formula & space group & functional & reflectivity (450 nm) [%] & reflectivity (550 nm) [%] & reflectivity (633 nm) [%] & reflectivity (650 nm) [%] \\
\hline
AlIrRh6 & P4/mmm & r2SCAN & 70 & 77 & 78 & 78 \\
Sc7Ru3 & C2/m & r2SCAN & 55 & 57 & 57 & 57 \\
ZnRuZr6 & I4/mmm & r2SCAN & 52 & 61 & 62 & 62 \\
NdNi4B & P6/mmm & r2SCAN & 55 & 61 & 63 & 63 \\
ZnIrTi6 & Pm-3 & r2SCAN & 52 & 58 & 63 & 62 \\
SnZr2P & R3m & r2SCAN & 49 & 50 & 48 & 48 \\
Rh2BaAsP & Cmcm & r2SCAN & 35 & 37 & 40 & 42 \\
CrMo2Ti & F-43m & r2SCAN & 57 & 60 & 60 & 61 \\
Sc3P2S & Immm & r2SCAN & 34 & 32 & 30 & 30 \\
GaAu6Sr2 & Fm-3m & r2SCAN & 72 & 67 & 61 & 59 \\
Sc6AlSb2 & P-62m & r2SCAN & 37 & 42 & 51 & 52 \\
Ru2La2I & P63/mmc & r2SCAN+rVV10 & 48 & 44 & 46 & 47 \\
Mg12Ba & I4/mmm & r2SCAN & 83 & 82 & 82 & 82 \\
Zn4MnHf & F-43m & r2SCAN & 49 & 53 & 59 & 59 \\
PtLa4Te3 & Cmmm & r2SCAN+rVV10 & 29 & 20 & 20 & 22 \\
Zn6CuPd & R-3m & r2SCAN & 60 & 59 & 55 & 54 \\
ZnAu4Pd & C2/m & r2SCAN & 51 & 59 & 68 & 69 \\
PtIr2V & Ama2 & r2SCAN & 70 & 67 & 64 & 64 \\
Ru3Pt & P-6m2 & r2SCAN & 73 & 71 & 71 & 72 \\
ZnAu4Y2Ca & R-3m & r2SCAN & 51 & 55 & 61 & 63 \\
α-pentatantalum trisilicide & I4/mcm & r2SCAN & 51 & 52 & 53 & 53 \\
Cu2ScY2 & P4/mbm & r2SCAN & 34 & 55 & 63 & 64 \\
CoThSi3 & I4mm & r2SCAN & 54 & 54 & 56 & 56 \\
L12 erbium trialuminide & - & r2SCAN & 64 & 62 & 60 & 60 \\